Calculated properties

Within r2SCAN, ScZrPd6 in P4/mmm is found to have an interband ε2 (0.5 eV) of 4.6, an interband ε2 (0.75 eV) of 9.2, an interband ε2 (1 eV) of 2.7, an interband ε2 (1.25 eV) of 1.3, an interband ε2 (1.5 eV) of 11 and an interband ε2 (2 eV) of 39.
Within r2SCAN, CaCu2Al2 in #129 is found to have an interband ε2 (0.5 eV) of 101, an interband ε2 (0.75 eV) of 48, an interband ε2 (1 eV) of 24, an interband ε2 (1.25 eV) of 20, an interband ε2 (1.5 eV) of 14 and an interband ε2 (2 eV) of 11.
Sr2PtCu in #160 was studied in r²SCAN+rVV10, where its interband ε2 (3 eV) equals 6.9 and its interband ε2 (5 eV) equals 3.2.
CaPdZn2 in #62 was studied in r2SCAN, where its interband ε2 (3 eV) equals 7.6 and its interband ε2 (5 eV) equals 4.6.
Within r2SCAN, Pd5Au2Te in I4/mmm is found to have an interband ε2 (0.5 eV) of 45, an interband ε2 (0.75 eV) of 29, an interband ε2 (1 eV) of 33, an interband ε2 (1.25 eV) of 35, an interband ε2 (1.5 eV) of 34 and an interband ε2 (2 eV) of 22.
Within r2SCAN, MoPd2Pt in I4/mmm is found to have an interband ε2 (3 eV) of 26 and an interband ε2 (5 eV) of 6.0.
SrMg3Si3 in Cmcm was studied in r2SCAN, where its interband ε2 (0.5 eV) equals 14, its interband ε2 (0.75 eV) equals 13, its interband ε2 (1 eV) equals 5.3, its interband ε2 (1.25 eV) equals 6.0, its interband ε2 (1.5 eV) equals 7.0 and its interband ε2 (2 eV) equals 12.
Within r2SCAN, FePt5Cu2 in #139 is found to have an interband ε2 (3 eV) of 14 and an interband ε2 (5 eV) of 5.1.
Within r2SCAN, LaRhIn in #189 is found to have an interband ε2 (3 eV) of 12 and an interband ε2 (5 eV) of 8.1.
Pd6GaAl5 in #71 was studied in r2SCAN, where its interband ε2 (3 eV) equals 7.7 and its interband ε2 (5 eV) equals 5.2.
Within r2SCAN, TaPd9Sn2 in #123 is found to have an interband ε2 (3 eV) of 16 and an interband ε2 (5 eV) of 6.7.
Within r2SCAN, Ni3Zn2Sb in #164 is found to have an interband ε2 (0.5 eV) of 39, an interband ε2 (0.75 eV) of 19, an interband ε2 (1 eV) of 9.0, an interband ε2 (1.25 eV) of 7.3, an interband ε2 (1.5 eV) of 8.4 and an interband ε2 (2 eV) of 15.
antiperovskite Ti3InC was studied in r2SCAN, where its interband ε2 (3 eV) equals 12 and its interband ε2 (5 eV) equals 12.
MnNiSi in P-62m was studied in r2SCAN, where its interband ε2 (3 eV) equals 15 and its interband ε2 (5 eV) equals 7.8.
Sr2Cu5Si3 in Ibam was studied in r2SCAN, where its interband ε2 (0.5 eV) equals 108, its interband ε2 (0.75 eV) equals 59, its interband ε2 (1 eV) equals 37, its interband ε2 (1.25 eV) equals 24, its interband ε2 (1.5 eV) equals 18 and its interband ε2 (2 eV) equals 12.
ScZr2Zn2 in #63 was studied in r2SCAN, where its interband ε2 (0.5 eV) equals 45, its interband ε2 (0.75 eV) equals 44, its interband ε2 (1 eV) equals 39, its interband ε2 (1.25 eV) equals 32, its interband ε2 (1.5 eV) equals 28 and its interband ε2 (2 eV) equals 23.
Within r²SCAN+rVV10, La3InTe2 in #71 is found to have an interband ε2 (0.5 eV) of 33, an interband ε2 (0.75 eV) of 28, an interband ε2 (1 eV) of 22, an interband ε2 (1.25 eV) of 16, an interband ε2 (1.5 eV) of 13 and an interband ε2 (2 eV) of 8.6.
BaCaRh2In4 in Amm2 was studied in r2SCAN, where its interband ε2 (3 eV) equals 12 and its interband ε2 (5 eV) equals 5.8.
Pt3Ga2S2 in R-3m was studied in r2SCAN, where its interband ε2 (3 eV) equals 8.2 and its interband ε2 (5 eV) equals 9.4.
La6As5F in #12 was studied in r²SCAN+rVV10, where its interband ε2 (0.5 eV) equals 11, its interband ε2 (0.75 eV) equals 3.5, its interband ε2 (1 eV) equals 1.5, its interband ε2 (1.25 eV) equals 0.92, its interband ε2 (1.5 eV) equals 0.99 and its interband ε2 (2 eV) equals 5.4.
Within r2SCAN, YGaAl2 in Cmcm is found to have an interband ε2 (0.5 eV) of 44, an interband ε2 (0.75 eV) of 45, an interband ε2 (1 eV) of 32, an interband ε2 (1.25 eV) of 24, an interband ε2 (1.5 eV) of 20 and an interband ε2 (2 eV) of 24.
LaMg3Ir2 in #12 was studied in r2SCAN, where its interband ε2 (0.5 eV) equals 60, its interband ε2 (0.75 eV) equals 55, its interband ε2 (1 eV) equals 41, its interband ε2 (1.25 eV) equals 31, its interband ε2 (1.5 eV) equals 26 and its interband ε2 (2 eV) equals 22.
Within r2SCAN, Sm2CdGe2 in #127 is found to have an interband ε2 (0.5 eV) of 21, an interband ε2 (0.75 eV) of 20, an interband ε2 (1 eV) of 17, an interband ε2 (1.25 eV) of 19, an interband ε2 (1.5 eV) of 18 and an interband ε2 (2 eV) of 21.
SmPtP in #187 was studied in r2SCAN, where its interband ε2 (3 eV) equals 9.4 and its interband ε2 (5 eV) equals 10.